DFT results

DD-PBE0 on HSE06 geometries gives the Sn_Ga–O_As center in ZB gallium monoarsenide (charge +1, spin 1/2, about C3v symmetry, nucleus: As with 3 Ga at 2.46 to 2.47 Å and 1 Sn at 2.61 Å, 2.61 Å from the atom with the most spin, mean of 3 alike) (remark: this charge is never the stable one) a ⁷⁵As nuclear quadrupole coupling constant of 63.7 MHz and a local spin population from Voronoi analysis of 0.082 electrons.